Computed values

## amorphous In-Zn-O with In:Zn = 5:1, O atom (bonded to 4 In; 3.46 Å from the defect) at an O vacancy holding one H (charge +1; as H on metal; the missing O was bonded to 4 In; nearest metals In at 2.0 Å, In at 2.4 Å, In at 2.5 Å, In at 2.7 Å and Zn at 3.1 Å)
DFT-r2SCAN results
remark: such values missed their lab check; a learned potential made the glass
quadrupole coupling C_Q of ¹⁷O: -3.10 MHz
field-gradient asymmetry η: 0.24

## Al substituting for Si at the (101) twin boundary in MnP-type NiSi, 1.98 solute atoms per nm²
DFT-r2SCAN results
remark: a lower structure may exist
shortest Al-Ni distance: 2.39 Å
shortest Al-Si distance: 2.71 Å
Bader charge of the Al solute: 1.95 e
expansion normal to the boundary, relative to the clean one: 0.02 Å

## gas-phase dissociative ionization e⁻ + Co(CO)2(NO)(NMe3) → Co(CO)2(NO) + NMe3⁺ + 2 e⁻
PBE0-D3(BJ)//ωB97X-D3(BJ) results
remark: not checked against measurements
thermochemical threshold energy at 0 K: 8.66 eV

## zinc-blende gallium monophosphide, Mn_{Ga}, charge 0, spin 2, about C3v symmetry, nucleus: Mn with 4 P at 2.40 to 2.42 Å, part of the defect and with the most spin
PBEsol on HSE06 geometries results
net spin on the atom (in its Voronoi cell): 3.952 electrons

## Ru thermal ALD process Ru(EtCp)2/NH₃ on Ru(10-11), doses: 10 Pa for 2 s then 100 Pa for 10 s, with 5 s purges
a mean-field microkinetic model on rev-vdW-DF2 (worse than guessing on published processes) results
remark: this model missed its lab check; the model has no sink for the precursor's carbon, so any that stays limits growth; no sign that the precursor is stable; the precursor may go on decomposing, so the real window may end far lower; the film may be impure
highest temperature of the ALD window (scanned from 50 to 400 °C): 400 °C

## tetragonal (P42/nmc) HfO2 with S on 6.25% of the anion sites, stress-free, Hf32O60S4 cell
r²SCAN+rVV10 results
remark: the tetragonal cell is distorted, and is tetragonal only on average
effective coordination number of Hf: 6.2
mean bond length of Hf: 2.133 Å
effective coordination number of O: 3.3
mean bond length of O: 2.130 Å
effective coordination number of S: 4.1
mean bond length of S: 2.536 Å

## w-aluminium nitride, Be_{Al}–Sc_{Al} pair, charge +1, spin 1, about C1 symmetry, nucleus: Al with 4 N at 1.87 to 1.90 Å, 1.89 Å from the atom with the most spin
DFT-HSE06 results
remark: the isotropic part lacks core polarization
principal ²⁷Al hyperfine value (smallest in size): -12.8 MHz
principal ²⁷Al hyperfine value (middle in size): -14.3 MHz
principal ²⁷Al hyperfine value (largest in size): -14.6 MHz

## bare Cu(111) slab, Al atom (bonded to 3 O, and to Cu of the surface) of intact adsorbed Al(OMe)3, coverage 1.14 per nm²
r²SCAN+rVV10 results
shortest bond length Al-O: 1.70 Å
longest bond length Al-O: 1.77 Å
bond length Al-Cu (to the surface): 2.46 Å
height above the adsorbate-free surface's top heavy atom: 2.2 Å